surface reaction *HF → *F + *H on the Mo(110) surface already carrying 10.7 fluorine atoms per nm², 1.12 nm² cell by optB88-vdW//rev-vdW-DF2 (remark: the same calculation in rev-vdW-DF2 missed its lab check on clean surfaces' barriers; the layer has a lower arrangement that the search missed; the layer rearranges into a higher form than its reference, and a lower one may exist) => transition-state destabilisation relative to the clean surface, both energies referenced to the gas (positive = less stable) 0.19 eV